compound  space group  system  functional  remark  result  measured
Li₂PdBr₆  R3̄  -  BEEF-vdW  doubtful  harmonic average of the effective mass of holes over crystal directions 2.772 m0  -
RbTlCu₂H₄  F4̄3m  in the unit cell of RbKCu₂H₄  r2SCAN-L  -  harmonic average of the effective mass of holes over crystal directions 0.455 m0  -
MgLa2GeO6  R-3  -3% biaxial strain in the (0001) plane, other dimensions held  r2SCAN  doubtful  harmonic average of the effective mass of holes over crystal directions 1.695 m0  -
Ga₂S₂ClI  Pmm2  -  r2SCAN+rVV10  doubtful  harmonic average of the effective mass of holes over crystal directions 0.473 m0  -
Na₂ThSb₂  P3̄m1  shear strain of +1.5% between the [11̄00] and [112̄0] directions  PBEsol  doubtful  harmonic average of the effective mass of holes over crystal directions 0.385 m0  -
NaCu₂VS₄  P4̄2m  -  PBEsol  doubtful  harmonic average of the effective mass of holes over crystal directions 0.792 m0  -
MgSn2O3  P4mm  -  LDA  -  harmonic average of the effective mass of holes over crystal directions 0.897 m0  -
ordered AlSe₀.₇₅S₀.₂₅  P3m1  -  LDA  -  harmonic average of the effective mass of holes over crystal directions 0.475 m0  -
Sr₂BiPO₆  Cmc2₁  in the unit cell of Ca₂BiPO₆  HSE06  doubtful  harmonic average of the effective mass of holes over crystal directions 5.319 m0  -
RbMgCuTe₂  I4̄m2  +3% axial strain in the [110] direction  OFR2  doubtful  harmonic average of the effective mass of holes over crystal directions 0.623 m0  -
N (elemental nitrogen)  P6₃/mmc  under an applied pressure of 1 GPa  r2SCAN+D3(BJ)  doubtful  harmonic average of the effective mass of holes over crystal directions 2.579 m0  -
SnBr₂I₂  C2/c  under an applied pressure of 1 GPa  rev-vdW-DF2  doubtful  harmonic average of the effective mass of holes over crystal directions 0.672 m0  -
Ca2Cu2ZnO2S2  I4/mmm  -1.5% biaxial strain in the (100) plane  r2SCAN  -  harmonic average of the effective mass of holes over crystal directions 0.704 m0; E_strain 3.750 meV per atom; ⟨σ∥⟩ (tension positive) -2.652 GPa  -
VNO2F6  C2/m  -  r2SCAN+D3(BJ)  doubtful  harmonic average of the effective mass of holes over crystal directions 6.552 m0  -
LaScAl₂O₆  P4/mmm  -  r2SCAN+rVV10  -  harmonic average of the effective mass of holes over crystal directions 0.853 m0  -
CdIn₂S₄ (cadmium thioindate)  R3̄m  -  r2SCAN+D3(BJ)  -  harmonic average of the effective mass of holes over crystal directions 0.853 m0  CdIn2S4 (Fd-3m): hole mass 0.3 m_e